Computed values

crystal & space group & case & method & calculated E_gap [eV] \\
\hline
Ga2RuNiZr8 & P422 & - & AM05 & 0.00 \\
AgCuBi2O4 & P-6m2 & same cell size and shape as Y2CuAgO4 & evGW0@r2SCAN & 0.97 \\